When the intermediate in the aqueous cleavage of the Si-N bond of Si(NH2)2(OH)-N(SiH3)2 (a cluster model of silicon nitride) by water (3 further explicit waters, in pure water, associative path; at this point: adduct) is calculated with ωB97M-V/SMD//B3LYP-D4, the Wiberg bond order (WBO) of the silicon–nitrogen bond to the leaving group is 0.66, the IAO charge on the central Si atom is 1.75 e and the partial charge on the leaving nitrogen from intrinsic atomic orbital analysis is -1.33 e.